DFT results

crystal; space group; functional; remark; me* [m₀]
KNaLiAlH6; F-43m; TASK; -; 0.51
CsTaOBrF3; P1; rVV10; doubtful; 1.83
MgGa2SeS2Te; P1; PBEsol+D3(BJ); -; 0.21
RbMgSbBr6; P312; PBEsol; doubtful: two programs disagree under PBEsol; 0.93